Computed values

orthorhombic calcium tin antimonide (Ca2SnSb) (Amm2), +0.8% biaxial strain parallel to (010) | DFT-PBEsol (remark: doubtful) | strain energy: 0.763 meV/atom
tetragonal Ge3C (P-4m2), -2.4% biaxial strain parallel to (110) | DFT-PBEsol (remark: doubtful) | strain energy: 12.82 meV/atom
rhombohedral zinc metasilicate (R32), uniaxial [0001] strain of +3.6% | rigid-ion Morse (force field) | strain energy: 15.20 meV/atom | longitudinal stress in uniaxial tension (+) or compression (−): 15.08 GPa
wurtzite MgO (P63mc), +2% biaxial strain in the (10-10) plane | PET-OMAD-S (machine-learned potential) | strain energy: 4.252 meV/atom | average in-plane stress (tensile positive): 2.937 GPa
tetragonal rubidium zinc arsenide (RbZn4As3) (P4/mmm), +0.75% biaxial strain parallel to (001) | PET-OMat-S (machine-learned potential) | strain energy: 0.626 meV/atom | average in-plane stress (tensile positive): 0.578 GPa
8H-ZnS (P63mc), -1.5% uniaxial strain along [0001] | DFT-PBE | strain energy: 1.831 meV/atom | longitudinal stress in uniaxial tension (+) or compression (−): -1.727 GPa
2H-tin disulfide, +3% biaxial strain parallel to (0001) | PBEsol+D3 | strain energy: 16.68 meV/atom | average in-plane stress (tensile positive): 4.013 GPa
orthorhombic YTlOSe (Pmm2), +1.6% biaxial (010) strain at constant perpendicular cell length | DFT-PBE | strain energy: 3.401 meV/atom | average in-plane stress (tensile positive): 1.163 GPa
monoclinic titanium molybdenum iridium silicide (Ti2MoIrSi4) (Pm), -3% biaxial strain parallel to (001) | PET-MAD-S 1.6 (machine-learned potential) | strain energy: 18.52 meV/atom | average in-plane stress (tensile positive): -6.977 GPa
SiO2 (P6222), +1.5% uniaxial strain along [1-100], other dimensions held | BKS (force field) | strain energy: 2.301 meV/atom | longitudinal stress in uniaxial tension (+) or compression (−): 3.583 GPa
tungsten disulfide, two-dimensional (2D) nanosheet, +4.5% uniaxial strain along the shortest lattice vector | rSCAN | strain energy: 23.71 meV/atom | uniaxial stress (tension positive): 5.564 N/m
trigonal indium aluminum phosphide (InAl2P3) (P3m1), -2.4% biaxial strain parallel to (0001) | PET-OMAD-S (machine-learned potential) | strain energy: 12.94 meV/atom | average in-plane stress (tensile positive): -4.035 GPa
hexagonal tin (P63/mmc), +1.6% biaxial strain parallel to (11-20) | GFN1-xTB (tight binding) | strain energy: 4.894 meV/atom | average in-plane stress (tensile positive): 1.398 GPa
tetragonal zirconia, uniaxial [110] strain of +1.2% | MACE-MPA-0 (machine-learned potential) | strain energy: 2.012 meV/atom | longitudinal stress in uniaxial tension (+) or compression (−): 4.565 GPa
tetragonal barium tin titanium oxide (Ba2SnTiO6) (P4/mmm), -1.6% biaxial strain parallel to (001) | PET-OMAD-S (machine-learned potential) | strain energy: 7.111 meV/atom | average in-plane stress (tensile positive): -5.528 GPa
rhombohedral ordered PbS0.6Te0.4 (R-3m), -1.6% biaxial strain parallel to (0001) | MACE-MPA-0 (machine-learned potential) | strain energy: 2.931 meV/atom | average in-plane stress (tensile positive): -0.968 GPa
monoclinic hafnium zirconium titanium silicide (Hf2ZrTiSi4) (Pm), -0.8% biaxial strain parallel to (010) | PET-OMAD-S (machine-learned potential) | strain energy: 1.771 meV/atom | average in-plane stress (tensile positive): -2.205 GPa
orthorhombic ordered In0.5Ga0.5Te (I222), uniaxial [100] strain of +1% | DFT-PBE | strain energy: 0.406 meV/atom | longitudinal stress in uniaxial tension (+) or compression (−): 0.486 GPa
Ba3ZrTi2O9 (P4mm), +0.5% uniaxial strain along [001] | DFT-PBEsol | strain energy: 0.115 meV/atom | longitudinal stress in uniaxial tension (+) or compression (−): 0.623 GPa
orthorhombic ordered Zr0.5Ti0.5O2 (Cmmm), uniaxial [001] strain of +0.75% | DFT (LDA) | strain energy: 0.730 meV/atom | longitudinal stress in uniaxial tension (+) or compression (−): 2.709 GPa
rutile tin dioxide, uniaxial [001] strain of -2% | DFT (LDA) | strain energy: 5.037 meV/atom | longitudinal stress in uniaxial tension (+) or compression (−): -6.958 GPa
orthorhombic FePt2Cu intermetallic (Pmmm), uniaxial [010] strain of -1% | CHGNet 0.3.0 (machine-learned potential) | strain energy: 0.134 meV/atom | longitudinal stress in uniaxial tension (+) or compression (−): -0.344 GPa
ordered W0.5Mo0.5Se2, two-dimensional (2D) nanosheet, +3% in-plane biaxial strain | WC | strain energy: 23.20 meV/atom | avg. in-plane σ2D (tension > 0): 3.909 N/m
rhombohedral Nb2S2TeSe (R3m), +0.75% biaxial strain parallel to (0001) | DFT (LDA) (remark: doubtful: it includes the strain energy of another functional's geometry) | strain energy: 2.706 meV/atom
rhombohedral ordered Cd0.5Hg0.5Te (R3m), uniaxial [0001] strain of +1.5% | PET-OMat-S (machine-learned potential) | strain energy: 1.203 meV/atom | longitudinal stress in uniaxial tension (+) or compression (−): 0.729 GPa
orthorhombic hafnium zirconium titanium nitride (Hf3ZrTiN5) (Imm2), -1.5% biaxial strain parallel to (001) | SevenNet-l3i5 (machine-learned potential) | strain energy: 7.435 meV/atom | average in-plane stress (tensile positive): -7.001 GPa
orthorhombic tungsten molybdenum oxide (W2MoO9) (Cmmm), +1% biaxial strain parallel to (010) | PET-OMat-S (machine-learned potential) | strain energy: 4.283 meV/atom | average in-plane stress (tensile positive): 4.316 GPa
trigonal ordered BiTe0.5Se0.5 (P3m1), +0.75% biaxial strain parallel to (0001) | GFN1-xTB (tight binding) | strain energy: 0.574 meV/atom | average in-plane stress (tensile positive): 0.428 GPa
zinc-blende cadmium sulfide (F-43m), uniaxial [111] strain of +2% | MS2 | strain energy: 1.762 meV/atom | longitudinal stress in uniaxial tension (+) or compression (−): 1.308 GPa
trigonal ordered Mg0.5Zn0.5O (P3m1), +2% biaxial strain parallel to (0001) | PET-OMat-S (machine-learned potential) | strain energy: 5.622 meV/atom | average in-plane stress (tensile positive): 3.510 GPa
orthorhombic AgCuAu2Sn2 intermetallic (Immm), +1% biaxial strain parallel to (010) | DFT-PBE (remark: doubtful) | strain energy: 0.958 meV/atom
hexagonal magnesium tungsten boride (Mg2WB6) (P6/mmm), +1% biaxial strain parallel to (0001) | DFT-PBEsol (remark: doubtful) | strain energy: 3.473 meV/atom